Calculated properties

Task: estimate the optB88-vdW//rev-vdW-DF2 result for the reaction CHCHC* → CHC* + CH* on Mo(110) (remark: the same calculation in rev-vdW-DF2 missed its lab check).
Answer: forward activation barrier from the adsorbed reactant 0.40 eV